| formula | system | method | difference in zero-point vibrational energy between the separated products and the separated reactants [eV] |
|---|---|---|---|
| Si(111) with one H on each top Si atom | etch step (*Si)GeF3 + F2(g) → *SiF + GeF4(g) (F2 breaking the last Ge-Si back bond), lateral cell area of 1.15 nm² | r2SCAN+rVV10 | 0.06 |